When Mn2ZnCoGe2 (No. 187) is calculated with LDA, the magnetization M is 0.84 μ_B/atom.